Computed values

With ωB97X-D3(BJ), we obtain for the pre-reaction complex of the gas-phase insertion Al(CH₃)₂Cl + SiF₂ → Al(SiClF₂)(CH₃)₂ (multiplicity = 1) an Al–Cl separation for the bond that undergoes scission in the reaction of 2.29 Å, an aluminum-chlorine bond order from Mayer analysis for the bond that the reaction breaks of 0.63, a r(Al–Si) for the bond made in the reaction of 3.05 Å, a Mayer bond index of the Al-Si bond that the reaction creates of 0.05, a r(Si–Cl) for the bond made in the reaction of 2.40 Å and a Mayer bond index of the Si-Cl bond that the reaction creates of 0.61. Calculations on gaseous AlCl3(NCMe)⁻ (doublet, anion of: (acetonitrile)trichloroaluminium) with ωB97X-D3(BJ) yield a distance from the aluminum centre to a ligand chlorine atom of 2.157 Å, a d(Al–N) of 1.835 Å, a minimum Cl-Al-Cl angle of 109 °, a largest angle subtended at Al by two Cl atoms of 110 °, a minimum bond angle θ(Cl–Al–N) of 108 ° and a max. bond angle Cl-Al-N of 113 °. With ωB97X-D3(BJ), we obtain for the ligand redistribution Al(CH₃)₂Cl(g) + Al(C₂H₅)₃(g) → Al(C₂H₅)(CH₃)₂(g) + Al(C₂H₅)₂Cl(g) a bond length r(Al–Cl) (reactant 1, reacting bond) of 2.11 Å, a Mayer bond index for the Al-Cl bond that reacts in the first reactant of 1.14, a net charge on the Al atom in reactant 1 by Hirshfeld partitioning of 0.58 e, a bond distance d(Al–C) (reactant 2, reacting bond) of 1.96 Å, an Al–C Mayer bond order in the second reactant (reacting bond) of 1.03 and a net atomic charge of Al in the second reactant from Hirshfeld analysis of 0.57 e. Calculations on the insertion reaction Al(CH₃)₂Cl + SiH₂ → Al(SiH₂Cl)(CH₃)₂ in the gas phase with ωB97X-D3(BJ) yield an Al–Cl distance in the product (broken bond) of 3.69 Å, a Mayer's bond order for the ruptured aluminum-chlorine bond in the reaction product of 0.03, a d(Al–Si) of the new bond in the product of 2.45 Å, a product Mayer bond order for the newly created Al–Si bond of 0.86, a d(Si–Cl) of the new bond in the product of 2.08 Å and a product Mayer bond order for the newly created Si–Cl bond of 1.06. Calculations on gaseous [AlCl2(NEt2)]2 with PBE0-D3(BJ) yield an Al-Cl bond length (central atom to ligand) of 2.110 Å, an Al-N bond length (central atom to ligand) of 1.944 Å, an intrinsic atomic orbital charge on the central Al of 1.00 e, an atoms-in-molecules (AIM) charge of the central Al atom of 2.44 e and a d(M···M), M = central atom of 2.723 Å. With PBE0-D3(BJ), we obtain for gaseous [AlCl2(SMe)]2 an Al-Cl bond length (central atom to ligand) of 2.099 Å, an Al-S bond length (central atom to ligand) of 2.325 Å, an intrinsic atomic orbital charge on the central Al of 0.82 e, an atoms-in-molecules (AIM) charge of the central Al atom of 2.38 e and a d(M···M), M = central atom of 3.099 Å. With ωB97X-D3(BJ), we obtain for the gas-phase protolysis Al(CH3)2Cl + H2O2 → Al(CH3)2(OOH) + HCl a bond length r(Al–Cl) (reactant 1, reacting bond) of 2.11 Å, a Mayer bond index for the Al-Cl bond that reacts in the first reactant of 1.14, a net charge on the Al atom in reactant 1 by Hirshfeld partitioning of 0.58 e, a bond distance d(H–O) (reactant 2, reacting bond) of 0.97 Å and a H–O Mayer bond order in the second reactant (reacting bond) of 0.98. Calculations on a ligand-transfer intermediate in the gas-phase reaction InCl₃ + AlH₃ → InHCl₂ + AlH₂Cl (singlet, both breaking and forming bonds present) with ωB97X-D3(BJ) yield a r(Al–Cl) for the bond made in the reaction of 2.27 Å and a Mayer bond index of the Al-Cl bond that the reaction creates of 0.73. With ωB97X-D3(BJ), we obtain for the saddle point for the gas-phase Al(CH₃)₂Cl + SiHCl₃ → Al(SiCl₃)(CH₃)₂ + HCl silylation reaction (S = 0 pathway) an Al-Cl distance (breaking bond) of 2.43 Å, a bond order (Mayer) of the Al–Cl bond undergoing cleavage of 0.51, a H-Si distance (breaking bond) of 2.06 Å, a bond order (Mayer) of the H–Si bond undergoing cleavage of 0.23, a forming Al–Si bond length of 2.55 Å and a MBO(Al···Si) for the bond being formed of 0.53. Calculations on gaseous AlCl2(NMe2) with PBE0-D3(BJ) yield an Al-Cl bond length (central atom to ligand) of 2.084 Å, an Al-N bond length (central atom to ligand) of 1.751 Å, an intrinsic atomic orbital charge on the central Al of 1.08 e and an atoms-in-molecules (AIM) charge of the central Al atom of 2.40 e. With ωB97X-D3(BJ), we obtain for gaseous AlCl(NH2)⁻ (singlet, anion of: amidochloroaluminium) a d(Al–Cl) of 2.313 Å, a d(Al–N) of 1.840 Å and an angle Cl-Al-N of 95 °. Calculations on the reactant complex of the gas-phase ligand exchange RhCl3 + Al(C2H5)3 → Rh(C2H5)Cl2 + Al(C2H5)2Cl (singlet) with ωB97X-D3(BJ) yield a r(Al–Cl) for the bond made in the reaction of 3.53 Å and a Mayer bond index of the Al-Cl bond that the reaction creates of 0.00.